Calculated properties

hexagonal Sc₃Si₅ (P6̄2m) | PET-OMAD-S (machine-learned potential) | volume per atom 16.4 Å³/atom
tetragonal CaY₂As₂ (P4/mbm) | r2SCAN+D3(BJ) | volume per atom 24.1 Å³/atom
orthorhombic In₃GaAlSb₅ (Imm2) | PBEsol | volume per atom 32.2 Å³/atom
orthorhombic BaSr₂Au₃Zn₆Ga₃ (Fmm2) | r²SCAN | volume per atom 21.2 Å³/atom
orthorhombic Cd₄OSe₃ (Pmn2₁) | SevenNet-l3i5+D3(BJ) (machine-learned potential) | volume per atom 25.0 Å³/atom
Ba3Sr2CaO6 (P-62m) | PBEsol | volume per atom 17.7 Å³/atom
Sn4BiAsP (P21/m) | r²SCAN | volume per atom 26.6 Å³/atom
monoclinic Na₂Li₂ZrS₂O₂ (C2/m) | r²SCAN | volume per atom 14.9 Å³/atom